DFT results

Compound; Space group; Method; ε_s
MoY2Ba3O9; C2/c; r2SCAN; 41.3
PdCa6O8; Fm-3m; r2SCAN; 11.0
cesium europium bromide (CsEuBr3); Pnma; r²SCAN+rVV10 and HSE06; 7.0
NiMgGe2O6; C2/c; r²SCAN+U and HSE06; 8.0
MnTe2O5; Pbcn; r²SCAN+U and HSE06; 14.8
strontium orthoborate (Sr3(BO3)2); R-3c; r2SCAN; 9.5
AgRbO; I4/mmm; r2SCAN; 6.0
YAs3O9; Cc; r2SCAN; 6.6
BaGeSi3O9; P-6c2; r2SCAN; 7.9
SrGeV2O8; C2/c; r2SCAN; 9.4
CuNa2KO2; I4mm; r2SCAN; 8.2
WO5P; Pna21; r²SCAN+U and HSE06; 11.6